Calculated properties

[r2SCAN] RbFeIrO6 (C2, #5), 193Ir nuclear gamma resonance (NGR) spectrum: ΔE_Q(Ir) = -3.83 mm/s, Ir-site V_zz = -22.0 ×10²¹ V/m², η_Q(Ir) = 0.90
[r2SCAN] Pd2Au (I4/mmm), 197Au Mössbauer spectrum: ΔE_Q(Au) = 0.09 mm/s, Au-site V_zz = 0.86 ×10²¹ V/m², η_Q(Au) = 0.00